First-principles data

Calculations on Ce2IrGe (P21/m) with DFT (PBEsol) yield a magnetic moment per atom of 0.1 μB per atom.

With DFT-LDA, we obtain for PtGe (#194) a bulk elastic modulus of 176 GPa.

With HSE12s, we obtain for Fe2Rh8Zn2SnPb3 (#139) (under uniaxial strain of -0.8% in the [001] direction) a calculated band gap of 0.0 eV.

Calculations on C2N2Te3 (#62) (ε_biax = +1.2% in the (100) plane) with HSE06+D3(BJ) yield a calculated direct gap Eg,dir of 2.362 eV.

Calculations on Sc6P2SbAs3 (#8) with PET-OMat-S (machine-learned potential) (remark: without LO-TO splitting) yield a top zone-centre optical mode of 305 cm^-1.

Calculations on RuPtAl2 (#123) with vdW-DF yield a calculated band gap of 0.0 eV.

With rev-vdW-DF2, we obtain for In2Zn2O5 (#164) a bulk elastic modulus of 78 GPa.

With HSE06 hybrid DFT, we obtain for ordered AgBS1.5Se0.5 (#1) (40% unlike-species pairs, P1 ordering) (remark: doubtful: a label or description may not fit the structure that was computed) a total energy with respect to the C2 configuration with 46% unlike-atom pairs of 3.082 meV per atom.

With r2SCAN meta-GGA, we obtain for LiTiIrSn (#216) (remark: without LO-TO splitting) a top zone-centre optical mode of 404 cm^-1.

With r2SCAN meta-GGA, we obtain for K2TeCl4I2 (#87) a reciprocal of the direction-averaged inverse hole effective mass of 1.442 m0, a shear modulus (VRH average) of 5.02 GPa, a Hill-averaged Young's modulus of 12.95 GPa, a second-order elastic constant C11 of 15.32 GPa and a second-order elastic constant C12 of 3.76 GPa.

With DFT (PBEsol), we obtain for Hf4NiSb (#124) a volume per atom of 20 Å³ per atom.

Calculations on γ-MoC with HSE06 hybrid DFT yield a volume per atom of 10 Å³ per atom.

With PET-OMat-S (machine-learned potential), we obtain for LiMnPO (Pmma) a volume per atom of 14 Å³ per atom.

Calculations on Fe2CoNiB4 (#6) (ordered Pm structure) with r2SCAN meta-GGA yield a magnetic moment per atom of 0.3 μB per atom.

With PBEsol+D3, we obtain for ordered Ga0.625Al0.375Sb (#160) a calculated band gap of 0.3 eV.

With BEEF-vdW, we obtain for ordered Sc4BNSe1.5S0.5 (#12) an electronic density of states near the Fermi level (within about 0.4 eV) of 0.230 states/eV per atom.

Calculations on WMoS4 (P-6m2) (P-6m2 order with 50% unlike pairs) with r²SCAN+D3(BJ) yield a total energy with respect to the P-6m2 configuration with 0% unlike-atom pairs of -1.879 meV per atom.

Calculations on Pu4BiSb3 (#221) with DFT (PBEsol) yield an electronic density of states near the Fermi level (within about 0.2 eV) of 4.313 states/eV per atom, a spin polarization ratio near the Fermi energy of 96.83 %, a shear modulus (VRH average) of 31.16 GPa, a Hill-averaged Young's modulus of 79.88 GPa, a second-order elastic constant C11 of 174.1 GPa and a second-order elastic constant C12 of 4.40 GPa.

Calculations on antiperovskite Ni3GaC with WC yield an electronic density of states near the Fermi level (within about 0.2 eV) of 0.455 states/eV per atom.

With PET-MAD-S 1.6 (machine-learned potential), we obtain for CaHfN2 (#141) a volume per atom of 13 Å³ per atom.

With HSE06 hybrid DFT, we obtain for In5P2N2Sb (C2) a calculated band gap of 0.2 eV.

Calculations on Y3Pd2Mg7 (#166) with r2SCAN meta-GGA yield a volume per atom of 23 Å³ per atom.

With r2SCAN meta-GGA, we obtain for SrZnBiF (P4/nmm) a volume per atom of 23 Å³ per atom.

With DFT (PBEsol), we obtain for Cu4Zr2Te5S (Cm) (+4.5% biaxial strain in the (001) plane) a strain energy of 26.15 meV per atom and a ⟨σ∥⟩ (tension positive) of 3.780 GPa.